Simulation summary

compound	space group	case	method	result
C₃N₃Nb₈	C222, no. 21	-	LDA	density of states within about 0.4 eV of the Fermi energy 0.447 states/eV per atom; energy relative to the composition-weighted average of Nb₄N₃ and Nb₄C₃ in their I4/mmm forms 8.148 meV/atom
Au₄In₂Rb	I4/mcm, no. 140	-	r²SCAN	density of states within about 0.4 eV of the Fermi energy 0.317 states/eV per atom
strontium selenogallate	Cccm, no. 66	neutral argon in an interstitial position (Arᵢ), 28-atom simulation cell, with respect to the elemental phases	PET-OMat-S (machine-learned potential)	E_form 0.9 eV
Ag₂CeSe₄Y(100) slab	C2/m, no. 12	film thickness 12.3 Å	PBEsol	vacuum work function 3.8 eV
MoTaW(110) slab	Fmm2, no. 42	film thickness 5.3 Å	PBE	mean distance to the closest neighbouring atom 2.561 Å; extent of the slab's atomic coordinates along the surface normal 3.634 Å; minimum distance between any two atoms 2.467 Å
FeNiPt(11-20) slab	P3m1, no. 156	film thickness 5.3 Å	PBEsol	total magnetic moment per atom 1.3 Bohr magnetons per atom
SSeZr	P3m1, no. 156	neutral selenium-site vacancy (VSe), 27-atom supercell	LDA	total spin moment m_s of the cell 0.000 Bohr magnetons; largest on-site spin moment 0.000 Bohr magnetons
AlIn₂P₃(10-10) slab	P-3m1, no. 164	film thickness 13.2 Å	r²SCAN	density of states within about 0.2 eV of the Fermi energy 0.238 states/eV per atom